Task: estimate the r2SCAN result for monoclinic Sc₂Pt₃Cu₄ in C2/m, no. 12.
Answer: calculated band gap with spin-orbit coupling 0.00 eV

Q: What does r2SCAN give for tetragonal NiAu₃ in I4/mmm, no. 139?
A: The calculated band gap with spin-orbit coupling is 0.00 eV.

Q: What does r2SCAN give for Pd3Ag2Au3 in Immm?
A: The calculated band gap with spin-orbit coupling is 0.00 eV.

Q: What does r2SCAN give for orthorhombic Ca₂MgAu₉Zn₂ in C222, no. 21?
A: The calculated band gap with spin-orbit coupling is 0.00 eV.

Q: What does r2SCAN give for hexagonal Ti₂CBi in P6₃/mmc, no. 194?
A: The calculated band gap with spin-orbit coupling is 0.00 eV.

Task: estimate the r2SCAN result for cubic Ca₄Pt₇Ge₆ in Im3̄m, no. 229.
Answer: calculated band gap with spin-orbit coupling 0.00 eV

Task: estimate the r2SCAN result for monoclinic Cu₂Au₄Zn₃ in C2/m, no. 12.
Answer: calculated band gap with spin-orbit coupling 0.00 eV

Q: What does HSE06 give for monoclinic HfZrTiPd₄As₄ in Pm, no. 6?
A: The calculated band gap with spin-orbit coupling is 0.00 eV.